Computed values

Crystal  Case  Method  Remark  Result
V_Al on the Al–Lu-terminated L1_2 Al3Lu(100) surface  bulk-truncated surface, most stable termination  RPBE  the same calculation in r2SCAN missed its lab check on pure metals' adatoms  saddle-point energy for migration relative to the initial site 2.34 eV; activation energy for diffusion (formation + migration), stoichiometric crystal at 300 °C 3.43 eV
CH2CO* fragmentation step giving CH2* + CO* on an Mo(111) slab  -  optB88-vdW//rev-vdW-DF2  not checked against measurements  energy change of the surface reaction, each species adsorbed on its own 0.13 eV
gaseous CH2FO  name: fluoromethoxy radical  ωB97M-V//ωB97X-D3(BJ)  not checked against measurements  first vertical ionization energy 12.24 eV; adiabatic ionization energy (AIE) including structural rearrangement of the cation 7.19 eV; EA_v 2.09 eV; anion VDE 2.95 eV
transition state of the gas-phase reaction Mo(cyclo[CH2CHCHCHCHCHCH])(CO)2 + cyclo[NHSiH2NHSiH2] → MoH(cyclo[CH2CHCHCHCHCHCH])(cyclo[NSiH2NHSiH2])(CO)2  singlet path; second reactant: a molecular model of a silazane ring of two Si; surface modeled: silicon nitride  ωB97X-D3(BJ)  -  H···N separation in the bond undergoing cleavage 1.61 angstrom; MBO of the breaking H–N bond 0.12; d(Mo–H) of the forming bond 1.67 angstrom; MBO of the forming Mo–H bond 0.64; d(Mo–N) of the forming bond 2.17 angstrom; MBO of the forming Mo–N bond 0.48
gaseous Hf(SMe)4  name: tetrakis(methanethiolato)hafnium  ωB97X-D3(BJ)  -  center–ligand internuclear distance R(Hf–S) 2.405 angstrom; smallest ∠(S–Hf–S) 109 deg; θ_max(S–Hf–S) 111 deg
β-SiC  substitutional Br impurity at the C site (Br_C)  r2SCAN meta-GGA  -  nearest-neighbour Br–Si distance, charge state +3 2.31 angstrom; off-center distance of the Br dopant, charge state +3 0.00 angstrom
gas-phase dissociative electron attachment e⁻ + Ru(allyl) → Ru⁻ + allyl  -  PBE0-D3(BJ)//ωB97X-D3(BJ)  not checked against measurements; an atom's spin-orbit lowering may be too small  thermochemical onset at 0 K 1.82 eV
SiClF* ⟶ SiCl* + F* at the Si-terminated (011) facet of RhSi (MnP structure type, lattice constants b < a < c)  -  r2SCAN+rVV10//rev-vdW-DF2  the same calculation in rev-vdW-DF2 missed its lab check  E_a from the adsorbed reactant 0.53 eV
Al-terminated Al3Ta(110) slab with C substituted at one Al site 4.0 Å below the surface  C displaced from the lattice site after relaxation  rev-vdW-DF2  -  signed vertical distance of C above the clean slab's top atoms -2.62 angstrom; C displacement from the ideal lattice site 1.83 angstrom; nearest-neighbor C–Ta distance 2.03 angstrom; nearest-neighbor C–Al distance 2.11 angstrom; AIM atomic charge q_C -2.24 e; maximal displacement magnitude among host atoms 0.22 angstrom
AlH(CH3)2F dissociation into AlH(CH3)F and CH3 on the Al-terminated (110) surface of γ-TiAl  -  optB88-vdW//rev-vdW-DF2  the same calculation in rev-vdW-DF2 missed its lab check; further bonds break past the saddle  E_a from the adsorbed reactant 0.33 eV
W(CO)6 on unpassivated, bare Ta(110)  undissociated, 0.81 molecules/nm²  r2SCAN+rVV10  at best metastable, as a reacted form is lower in r2SCAN+rVV10  surface preparation energy (distortion to the adsorption geometry) 0.32 eV; molecular deformation energy on adsorption 9.72 eV; interaction energy of the strained adsorbate and surface in the distortion/interaction analysis -18.75 eV; E_c^nl contribution to E_ads -1.08 eV
bare TiN(100) surface  reaction Ru(EtCp)(dmpd) → Ru(dmpd)* + EtCp* (Ru(EtCp)(dmpd) = (2,4-dimethylpentadienyl)(ethylcyclopentadienyl)ruthenium) at a full inhibitor layer of butanal (bound by butanal → C4H7O* + ½ H2; 5.6 per nm²), less one molecule per cell,, A = 1.78 nm², P = 10 Pa  transition-state theory on optB88-vdW//r2SCAN+rVV10  not checked against measurements; a structure isn't fully relaxed; a surface atom is drawn up, over an unknown barrier; from a constrained structure, not a true saddle; its electronic state is in doubt; the final products' energy is unknown; with estimated vibrations  log10 of the net rate per site in s⁻¹ at 150 °C, ignoring competing reactions -71.2; log10 of the net rate per site in s⁻¹ at 250 °C, ignoring competing reactions -57.8; log10 of the net rate per site in s⁻¹ at 350 °C, ignoring competing reactions -48.7
Pca2₁ Hf0.5Zr0.5O2 with 18.8% Yb on cation sites, compensated by vacancies on 4.69% of O sites  unstressed, one Hf13Zr13Yb6O61 special quasi-random structure, single-domain, long axis labelled 1, positive 3 along the polarization relative to the fluorite parent phase  r2SCAN+rVV10  not checked against measurements; the polar phase is strongly distorted  stress-form piezoelectric constant (e33) -0.47 C/m2; stress-form piezoelectric constant (e31) 0.17 C/m2; stress-form piezoelectric constant (e32) -0.67 C/m2; stress-form piezoelectric constant (e15) 0.23 C/m2; stress-form piezoelectric constant (e24) 0.77 C/m2
Si  O interstitial paired with the C interstitial (O_i–C_i), total magnetic moment 1 μB for q = +1 and 0 μB for q = 0  HISS  such values missed their lab check  reorganisation energy λ for q = +1, starting at the q = 0 equilibrium geometry 0.13 eV; dimensionless Huang–Rhys coupling constant S for the defect relaxing in charge state +1 from its charge 0 geometry 3.2; accepting-mode phonon energy ħΩ for charge state +1, along the +1/0 configuration coordinate 40 meV; reorganisation energy λ for q = 0, starting at the q = +1 equilibrium geometry 0.14 eV; dimensionless Huang–Rhys coupling constant S for the defect relaxing in charge state 0 from its charge +1 geometry 3.2; accepting-mode phonon energy ħΩ for charge state 0, along the +1/0 configuration coordinate 43 meV
gaseous CdF2  name: cadmium difluoride  CCSD(T)//ωB97X-D3(BJ)  not checked against measurements  adiabatic ionization potential 12.97 eV; EA_v 0.63 eV; EA_ad 1.36 eV; anion VDE 2.53 eV
HfO2, polar orthorhombic phase (Pca21)  +1% biaxially strained (111) film, homogeneous polarization reversal by polar/spacer layer interchange  r2SCAN meta-GGA  the same calculation in r2SCAN+rVV10 missed its lab check; real films switch at far lower fields  E_c (intrinsic, max. path slope, forward) 13.1 MV/cm; E_c (intrinsic, max. path slope, backward) 13.2 MV/cm
a regular Al-O bond near the interface of amorphous Al2O3 on amorphous InGaZn4O7  1.3 Å into the amorphous Al2O3 from interface 2, total charge 0, reaction: Al-O + H2 → Al-H + H-O  RPBE  one path at one site in one model; more than one step, with one saddle converged; not checked against measurements  energy at the top of the minimum-energy path relative to the unreacted neutral site and isolated H2 3.53 eV
free-standing GeO2(101) thin film (rutile, P42/mnm, 6 cation layers)  2×1 supercell, 1 NH3 adsorbed on each surface per 46 Å² cell  r2SCAN+rVV10  not checked against measurements; sensitive to the arrangement of H; the k-mesh can miss a band edge  E_vac − E_VBM averaged over both surfaces 5.95 eV; average electron affinity (EA) of the top and bottom surfaces 4.04 eV; calculated band gap (counting any surface states) 1.91 eV
gaseous Nb(NtBu)H2  name: (tert-butylimido)dihydridoniobium  ωB97M-V without VV10//ωB97X-D3(BJ)  -  electric dipole moment 2.29 D
decomposition of adsorbed COOH to adsorbed CO and adsorbed OH on Al/Sc-terminated Al3Sc(111)  -  optB88-vdW//rev-vdW-DF2  not checked against measurements  energy change of the surface reaction, each species adsorbed on its own -1.18 eV
hydrogenated a-SiC containing 42 atom % H (Si40C44H60 supercell)  reaction Si-C + NH3 → Si-NH2 + H-C of one molecule with one Si-C bond, at a representative 1.9 Å Si–C bond, with the attacked Si coordinated by 4 C, and the leaving C by 2 H and 2 Si at 106°, 108° and 109° to that bond  r2SCAN+rVV10  not checked against measurements; the glass is a bond-switching model  energy of the pre-reaction complex relative to the gas-phase molecule and the bare glass -0.04 eV
substitutional Pd on the Ta site in amorphous Ru50Ta50  avg. over sites  r2SCAN meta-GGA  a learned potential made the glass  Bader effective charge of Pd, positive for electron loss -0.65 e; atoms-in-molecules (AIM) volume of Pd 17.1 Å3; Pd magnetic moment 0.0 μ_B; first-neighbour distance of the Pd atom 2.61 angstrom
reaction Hf(CH3NCH2)(N(CH3)2)* → Hf(N(CH3)2)* + CH3NCH2* on Hf/N-terminated HfN(100)  -  harmonic transition-state theory on RPBE//rev-vdW-DF2  the program warned about an electronic state; the saddle has no imaginary mode on a rigid slab  decadic logarithm of the forward rate coefficient in s⁻¹ at 200 °C -10.2; decadic logarithm of the forward rate coefficient in s⁻¹ at 300 °C -6.2; decadic logarithm of the forward rate coefficient in s⁻¹ at 400 °C -3.5; base-10 logarithm of the per-site reverse rate constant in s⁻¹ at 300 °C and unit coverages 5.4
amorphous form of InGaZnO4  In atom (bonded to 6 O at 2.10 to 2.61 Å), pristine, quenched model 7  r2SCAN meta-GGA  such values missed their lab check, which had only other elements; a learned potential made the glass  indium-115 quadrupolar coupling C_Q -226 MHz; EFG asymmetry parameter η 0.64